Calculated properties

When a surface O atom (bonded to Si, and to W of the adsorbate; 0.1 Å below the adsorbate-free surface's top heavy atom) beside the adsorbed product of the step O-H* + WF6 → O-WF5* + HF on dimer-reconstructed Si0.5Ge0.5(100) bearing OH on Si and H on Ge in all dimers, in an alternating left-right pattern along the row (coverage 0.82 per nm²) is calculated with HSE06 ΔSCF on r2SCAN+rVV10 geometries (remark: its lab check passed, but had no case like this; one random arrangement of the alloy; the product may have lower forms; less sure, as electrons probably drifted into a level that the hole pulls down), the O 1s binding energy (referenced to the vacuum level of the adsorbate-free surface, calibrated to one measured line) is 536.59 eV.